DFT results

amorphous In-Ga-Zn-O (In:Ga:Zn = 5:1:6), In atom (with a share of the trapped electrons; neighbours O at 2.08, 2.12 and 2.17 Å; nearest metal Zn at 2.58 Å; 1.5 Å from the defect) at an O vacancy (charge 0; the missing O was bonded to 1 In and 3 Zn; nearest metals In at 1.5 Å, Zn at 1.8 Å, Zn at 1.9 Å, Zn at 2.6 Å and Zn at 3.0 Å) by DFT-r2SCAN (remark: a learned potential made the glass) -> s-electron gain inside the atomic sphere vs. the same atom with no defect 0.12
perovskite SrHfO3, stress-free, space group Pnma by r2SCAN+rVV10 (remark: not checked against measurements) -> mean bond distance around Sr 2.687 angstrom, effective coordination number of Sr 8.2, mean bond distance around Hf 2.078 angstrom, effective coordination number of Hf 6
clean Pt(111), surface Pt atom (bonded to 9 Pt, and to Cl of the adsorbate; level with the adsorbate-free surface's top heavy atom; one of 3 alike) beside the adsorbed product of the step MoO2Cl2 → MoO2Cl* + Cl*, coverage 0.94 per nm² by PBEsol ΔSCF on r2SCAN+rVV10 geometries (remark: its lab check passed, but had no case like this; the program warned about the relaxation's electronic state; the product may have lower forms) -> Fermi-referenced Pt 4f7/2 XPS binding energy calibrated to a single measured peak 70.94 eV, ΔEB(Pt 4f7/2) relative to the substrate line -0.13 eV
AlN, layered hexagonal, buckling suppressed by constraint, Gd dopant on 33.3% of cation sites, clamped to the wurtzite phase's (0001) plane at -2% biaxial strain, one quasi-random Al32Gd16N48 cell by DFT-PBEsol (remark: not checked against measurements) -> lattice parameter a 3.287 angstrom, c 5.313 angstrom
dissociation of adsorbed CH3CH(CH3)NCH2 into adsorbed CH3CH(CH3)NCH and H on Ni(111) by rev-vdW-DF2 -> length of the breaking C-H bond in the transition state 1.56 angstrom, magnitude of the imaginary frequency at the transition state in the rigid-slab approximation 850 cm⁻¹, transition-state net Bader charge of the adsorbate -0.42 e, ΔZPE‡ (forward) -0.12 eV
amorphous In-Ga-Zn-O (In:Ga:Zn = 3:1:2), Ga atom (bonded to 4 O at 1.81 to 1.94 Å), defect-free, quenched sample 6 by r2SCAN with semicore states (remark: such values missed their lab check; a learned potential made the glass) -> ⁷¹Ga NMR quadrupolar coupling parameter C_Q 18.3 MHz
amorphous WO3 slab with a surface OH density of 4.1 per nm², modeling the native oxide on tungsten, reaction C2H5O* + H* → EtOH at a full inhibitor layer of ethanol (bound by EtOH + OH* → C2H5O* + H2O; 3.4 per nm²), 1.46 nm² cell by transition-state theory on ωB97M-V//r2SCAN+rVV10 (remark: r2SCAN+rVV10 missed its lab check on layers' densities and losses; may be too low, as electrons probably enter the slab's coarsely sampled conduction band; one patch of a glass that a learned potential made) -> Arrhenius activation energy of the forward reaction at 250 °C 0.27 eV, base-10 logarithm of the forward rate constant in s⁻¹ at 250 °C 10.3, log kb (base 10, backward reaction, s⁻¹) at 250 °C 12.9, Arrhenius activation energy for desorption of the gaseous product at 250 °C 1.84 eV, log10[k_des(product) (s⁻¹)] at 250 °C 0.8
gas-phase protolysis RhCp(CO)2 + N2H4 → Rh(NH2NH)(CO)2 + CpH by transition-state theory with Eckart tunneling on PW6B95-D3(BJ)//ωB97X-D3(BJ) (remark: the same calculation in ωB97M-V missed its lab check on rates) -> log₁₀[k∞(100 °C)/(cm³ molec⁻¹ s⁻¹)] -33.1, log₁₀[k∞(200 °C)/(cm³ molec⁻¹ s⁻¹)] -29.1, log₁₀[k∞(300 °C)/(cm³ molec⁻¹ s⁻¹)] -26.6, log₁₀[k∞(400 °C)/(cm³ molec⁻¹ s⁻¹)] -24.7
ruthenium monosilicide (Pm-3m), point defect Cl_i, under 1 bar each of HCl and H2, if no compound forms by PBEsol on rescaled r2SCAN geometries (remark: not checked against measurements; the small cell strains the interstitial, raising its energy) -> base-10 logarithm of the solid solubility of chlorine at 100 °C in atoms per matrix atom -132.0, base-10 logarithm of the solid solubility of chlorine at 400 °C in atoms per matrix atom -75.4, base-10 logarithm of the solid solubility of chlorine at 800 °C in atoms per matrix atom -49.1
reaction CCl2I2(g) + e⁻ → CCl2I(g) + I⁻(g) by ωB97M-V//ωB97X-D3(BJ) (remark: not checked against measurements) -> 0 K thermochemical limit for the reaction -1.38 eV
monoclinic zirconium dioxide, point defect In_Zr, charge -1 by DFT-r2SCAN (remark: such values missed their lab check, which had only other elements) -> initial-state chemical shift of the zirconium 3d binding energy for one atom 3.3 Å from the centre of the defect, referenced to the perfect lattice -0.26 eV, initial-state Zr 3d ΔBE referenced to the defect-free host (1 atom, distance to defect center 3.4 Å, algebraic minimum over 2 nonequivalent sites at that distance) -0.26 eV, Zr 3d BE(defective) − BE(pristine), initial state only, single atom, higher-valued of 2 kinds of site at 3.4 Å from the defect centre -0.19 eV, initial-state Zr 3d ΔBE referenced to the defect-free host (1 atom, distance to defect center 3.5 Å, algebraic minimum over 2 nonequivalent sites at that distance) -0.28 eV, initial-state Zr 3d core-level binding energy shift relative to the pristine crystal, averaged over 2 atoms at 3.5 Å from the defect center (higher value of 2 inequivalent site types at that distance) -0.19 eV, initial-state chemical shift of the zirconium 3d binding energy for one atom 3.6 Å from the centre of the defect, referenced to the perfect lattice -0.23 eV
methylated amorphous SiO2 (a model of SiOCH), with 2.8 Si-CH3 and 1.4 OH per nm², reaction O-H* + RuO4 → O-RuO3(OH)*, 1.45 nm² cell by rev-vdW-DF2//r2SCAN+rVV10 (remark: not checked against measurements; one patch of a glass that a learned potential made; the slab may have a lower form) -> adsorbed-product state energy with respect to the isolated reactants 0.69 eV
atomic N adlayer on the Si-terminated ZrSi2(021) surface (c < a < b), 0.92 nm² cell by rev-vdW-DF2 (remark: not checked against measurements) -> adsorbate formation energy averaged over the layer, 1.1 nm⁻², with the chemical potential set by N2(g) -1.23 eV, adsorbate formation energy averaged over the layer, 4.4 nm⁻², with the chemical potential set by N2(g) -1.10 eV
zincblende SiGe, point defect Mn_Si, an ordered alloy, net spin 3 μB at charge 0 and 4 μB at charge -1 by DD-r2SCAN (remark: may be a broken-symmetry spin state; such values missed their lab check) -> Eem^vert (e⁻ capture, initial q = 0) 0.62 eV, vertical photoionization energy for electron emission from charge state -1 0.76 eV, vertical photoluminescence energy for hole capture at charge -1 0.34 eV, vertical absorption energy for exciting a valence band electron to the defect at charge 0 0.48 eV
the transition state for diffusion of O into the Si-terminated C54-TiSi2(111) surface, axes a < b < c, the most weakly bound atom of an adsorbed layer of 4.4 O atoms/nm² (3 per cell), with the others left on the surface, between its most stable site up to 2.15 Å deep and that 2.15 to 4.3 Å deep by rev-vdW-DF2 (remark: the clean surface is partly reconstructed) -> vibrational wavenumber of O in the frozen host (lower of two modes normal to the path) 466 cm⁻¹, vibrational wavenumber of O in the frozen host (upper of two modes normal to the path) 580 cm⁻¹
monoclinic hafnia, (H_i + Mg_Hf) complex, charge 0, spin 1/2, about C1 symmetry, nucleus: O with 1 H at 1.69 Å, 2 Hf at 2.06 to 2.10 Å and 1 Mg at 2.11 Å, 2.7 Å from the atom with the most spin by DFT-HSE06 (remark: this charge is never the stable one) -> p-orbital spin population in the atom's PAW sphere 0.030 electrons
interstitial O in non-crystalline In-Ga oxide of metal ratio In:Ga = 1:1, at a site where it rests at charge 0 as a peroxide ion, with O bonded to Ga at 1.95 Å, and O bonded to Ga at 1.92 Å, Ga at 1.96 Å, Fermi level at the conduction band minimum, against ½O2 by DFT-HSE06 (remark: a learned potential made the glass; not checked against measurements, and a related check on crystals missed; a single hole may be bound too weakly; one site in one model) -> formation energy of the defect in the -1 charge state 0.10 eV
Al-substituting W at the [001] symmetric tilt Σ5 (310) grain boundary in CsCl-type RuAl, substituting for Al 2.6 Å from the boundary plane, one solute atom per 0.84 nm² by DFT-r2SCAN (remark: not checked against measurements) -> solute binding energy relative to a substitutional site in bulk RuAl, negative if bound 0.63 eV
hexagonal Laves phase MgIr2, r2SCAN structure by DFT-PBEsol -> areal ballistic conductance for transport normal to the (0001) plane 0.627 ×10¹⁵ S/m², areal ballistic conductance for transport normal to the (10-10) plane 0.657 ×10¹⁵ S/m², areal ballistic conductance for transport normal to the (11-20) plane 0.664 ×10¹⁵ S/m², areal ballistic conductance for transport normal to the (10-11) plane 0.694 ×10¹⁵ S/m²
Si(110) covered with hydrogen except at the reacting site, band of the bend of SiH bonded to three Si (6 modes per cell) at the reacting site after the step AsH3(g) → AsH2* + H* (at two bonded surface atoms (bare Si and bare Si)), 1.3 nm² cell by DFT-PBEsol (remark: not checked against measurements; the product may have lower forms; rough, from few k-points) -> total in-plane IR intensity per cell (both components added) 1600 km/mol
B–Pb pair (neutral atoms, isolated), lowest electronic state found, relative to the separate atoms by scalar-relativistic PBE0 (remark: not checked against measurements) -> energy relative to the separated atoms at R = 0.5 Å 692.7 eV, energy relative to the separated atoms at R = 0.6 Å 398.3 eV, energy relative to the separated atoms at R = 0.7 Å 234.6 eV
magnesium oxide, point defect B_Mg, charge +1 by DFT-r2SCAN (remark: such values missed their lab check) -> initial-state chemical shift of the O 1s binding energy with respect to the defect-free host, averaged over 3 atoms located 1.4 Å from the center of the defect 2.20 eV, initial-state chemical shift of the oxygen 1s binding energy for one atom 2.7 Å from the centre of the defect, referenced to the perfect lattice 0.57 eV, initial-state chemical shift of the O 1s binding energy with respect to the defect-free host, averaged over 3 atoms located 2.9 Å from the center of the defect -0.43 eV
NH2/NH-terminated amorphous Si3N4 (4.3 NH2/nm², 4.3 NH/nm²), reaction MoCl5 → MoCl5* (in which the surface's Si-N bond parts), 1.16 nm² cell by r2SCAN+rVV10 (remark: one patch of a glass that a learned potential made; the slab has a lower form) -> dTS(Cl–Si) of the bond formed in the reaction 2.31 angstrom, Si–N separation at the saddle point for the bond that breaks 2.25 angstrom, lower bound for the imaginary normal-mode frequency of the first-order saddle point 165 cm⁻¹
gaseous TeMe(vinyl), name: methyl(vinyl)tellurium by ωB97X-D3(BJ) -> charge on the Te atom from Hirshfeld population analysis (HPA) 0.11 e, methyl ligand charge (Hirshfeld) -0.02 e, vinyl group Hirshfeld charge -0.10 e
polar orthorhombic (Pca21) ZrO2 with Mg on 3.12% of the cation sites and W on 3.12% of the cation sites, stress-free, one quasi-random Zr30MgWO64 cell, single domain, axis 1 the long one and 3 along the polarization as counted from fluorite by DFT-r2SCAN (remark: not checked against measurements) -> stiffness tensor element c11 310 GPa, stiffness tensor element c22 371 GPa, stiffness tensor element c33 368 GPa, stiffness tensor element c23 118 GPa, stiffness tensor element c13 85 GPa, stiffness tensor element c12 115 GPa
a-HfF4, ligand transfer F* + HCl → Cl* + HF, which hands Cl to a top Hf atom (originally bonded to 6 F), 1.39 nm² cell by transition-state theory on HSE06-D3(BJ)//r2SCAN+rVV10 (remark: r2SCAN+rVV10 missed its lab check on barriers; one site of one small amorphous model; the products lie above the transition state) -> base-10 logarithm of the forward rate per unoccupied site in s⁻¹, from the gas at 1 Torr, 150 °C 3.6, base-10 logarithm of the forward rate per unoccupied site in s⁻¹, from the gas at 1 Torr, 250 °C 3.4, base-10 logarithm of the forward rate per unoccupied site in s⁻¹, from the gas at 1 Torr, 350 °C 3.2, lg(k/s⁻¹) at 150 °C, reactant already adsorbed 8.9, lg(k/s⁻¹) at 250 °C, reactant already adsorbed 9.7, lg(k/s⁻¹) at 350 °C, reactant already adsorbed 10.2
gas-phase reaction SiI3OCH(CH2N(CH3)2)(CH3) → SiI3OC(CH2)(CH3) + HN(CH3)2 by PBE0-D3(BJ) (remark: not checked against measurements) -> ΔH_298K of reaction 83.1 kJ/mol, ΔrS at 298 K, 1 bar 198 J/(mol K)
Mo–I pair (neutral atoms, isolated), lowest electronic state found, relative to the separate atoms by scalar-relativistic PBE0 (remark: not checked against measurements) -> energy relative to the separated atoms at R = 0.8 Å 635.2 eV, energy relative to the separated atoms at R = 0.9 Å 404.6 eV, energy relative to the separated atoms at R = 1 Å 266.6 eV, energy relative to the separated atoms at R = 1.1 Å 178.4 eV, energy relative to the separated atoms at R = 1.2 Å 120.3 eV, energy relative to the separated atoms at R = 1.3 Å 81.64 eV
amorphous In-Ga-Zn-O (In:Ga:Zn = 2:2:1), Zn atom (bonded to 4 O at 1.89 to 2.06 Å), defect-free, quenched sample 5 by r2SCAN with semicore states (remark: such values missed their lab check; a learned potential made the glass; the sign means little, as η is near 1) -> C_Q(⁶⁷Zn) -24.2 MHz
clean Cu(111), reaction pyrrole → C4H4N* + H* (by C-H scission), 0.88 nm² cell, gas at 10 Pa by transition-state theory on r2SCAN+rVV10 (remark: this method missed its lab check on sticking probabilities; assumes that the H is carried off; with estimated vibrations) -> log10(r_net / s⁻¹) per site at 150 °C, competing reactions neglected -3.7, log10(r_net / s⁻¹) per site at 250 °C, competing reactions neglected -2.8, log10(r_net / s⁻¹) per site at 350 °C, competing reactions neglected -2.2, log10(r_net / s⁻¹) per site at 450 °C, competing reactions neglected -1.7
Na–Sc pair (neutral atoms, isolated), lowest electronic state found, head-on collision, by centre-of-mass energy by scalar-relativistic r2SCAN (remark: not checked against measurements) -> minimum internuclear distance at a collision energy of 1000 eV 0.4087 angstrom, minimum internuclear distance at a collision energy of 3000 eV 0.2503 angstrom
H2S adsorbed on TiN(111), with a full layer of O in the places of the next N, coverage 1.08 per nm², intact by RPA@PBEsol//r2SCAN+rVV10 (remark: not checked against measurements; an idealized termination) -> E_ads (negative for stable adsorption) -0.13 eV